Simulation summary

Formula & Space group & Theory & Shear modulus of elasticity [GPa] & Tensile modulus [GPa] \\
\hline
tetragonal Mg5Ag4Na6Si5O20 & I-4 & r2SCAN+rVV10 & 34 & 90 \\
orthorhombic RhTiGe & Pnma & DFT (r2SCAN) & 76 & 200 \\
GeTa2O6 & P-1 & r2SCAN+rVV10 & 74 & 188 \\
monoclinic Nb2Na2Si3O12 & C2/c & DFT (r2SCAN) & 62 & 157 \\
orthorhombic FeReB4 & Pmma & DFT (PBEsol) & 233 & 562 \\
beta-arsenic telluride & - & r2SCAN+D4 & 21 & 52 \\
MgZnSnGeN4 & Pc & DFT (r2SCAN) & 80 & 206 \\
W2Co3Si & P63/mmc & DFT (PBEsol) & 172 & 436 \\
orthorhombic Pt3Ir5Mo & Imm2 & DFT (r2SCAN) & 171 & 436 \\
trigonal Ti15O14N7 & P-3 & DFT (r2SCAN) & 87 & 217 \\
tetragonal Ta2RuO6 & P42/mnm & DFT (r2SCAN) & 92 & 244 \\
tetragonal Zn8Ge3SiO16 & P-4 & DFT (r2SCAN) & 41 & 112 \\
orthorhombic Ga6Cu6Ti & Immm & DFT (r2SCAN) & 69 & 176 \\
2H-tungsten sulfoselenide & P63mc & r2SCAN+rVV10 & 41 & 100 \\
rhombohedral RhAlO3 & R3c & DFT (r2SCAN) & 124 & 320 \\
triclinic NbNiO4 & P-1 & DFT (r2SCAN) & 80 & 210 \\
hexagonal In15Ag48P & P-6m2 & DFT (r2SCAN) & 26 & 71 \\
cubic Al12Ti & Im-3 & DFT (r2SCAN) & 27 & 72 \\
tetragonal LaBaSb & I4/mmm & r2SCAN+rVV10 & 17 & 44 \\
orthorhombic Zn5O4F2 & Pnnm & DFT (r2SCAN) & 41 & 111 \\
BaPdSi & P213 & DFT (r2SCAN) & 27 & 70 \\
tetragonal Ti2Hf3Sr4KON9 & P4/nmm & DFT (r2SCAN) & 46 & 123 \\
tetragonal Al3BaGe & P4/mmm & DFT (r2SCAN) & 25 & 63 \\
GaB4As5 & C2 & r2SCAN+rVV10 & 107 & 249 \\